Sc₄MgAg₃ in Pmmm | phonons alone in r2SCAN, at 300 K | r2SCAN electron mean free path at 300 K: 4.0 nm
Ti₂Zn₂N in P-3m1 | phonons alone in r2SCAN, at 300 K | r2SCAN electron mean free path at 300 K: 6.4 nm
PdGa₂ in Fm-3m | phonons alone in r2SCAN, at 300 K | r2SCAN electron mean free path at 300 K: 6.3 nm
TbVB₄ in Cmmm | phonons alone in r2SCAN, at 300 K | r2SCAN electron mean free path at 300 K: 14.1 nm
LuFeCoSi2 in I-4m2 | phonons alone in r2SCAN, at 300 K | r2SCAN electron mean free path at 300 K: 10.7 nm
Ti₅CN₄ in I4/m | phonons alone in r2SCAN, at 300 K | r2SCAN electron mean free path at 300 K: 4.8 nm
Ti₄NbCN₄ in I4/mmm | phonons alone in r2SCAN, at 300 K | r2SCAN electron mean free path at 300 K: 3.2 nm
CuAuAl₄ in P4/mmm | phonons alone in r2SCAN, at 300 K | r2SCAN electron mean free path at 300 K: 18.8 nm